Compound, Space group, System, Method, "d_min(Sn–As), q = 0 [angstrom]", Displacement of Sn from the lattice site in charge state 0 [angstrom]
ordered In₀.₂₅Al₀.₇₅As, No. 215, "Sn_In, chemically ordered alloy", DFT (r2SCAN), 2.67, 0.01